HfZr2Zn3 (space group P4/mmm)
functional: HISS
V/N: 18.2 Å^3/atom

Ba2PoTe (space group P4/mmm)
functional: RPA@r2SCAN
alloy formation enthalpy from the Fm-3m parent compounds BaPo and BaTe: 3.083 meV atom⁻¹

Pb5S4Se (space group R3m)
functional: PBEsol
E_form: -0.42 eV atom⁻¹

Hf2ZrTaSe2Te6 (space group P1)
functional: optB88-vdW
density of states within about 0.4 eV of the Fermi energy: 0.420 states/eV per atom
alloy formation enthalpy from the Cm parent compounds HfZrSeTe3 and HfTaSeTe3: 1.237 meV atom⁻¹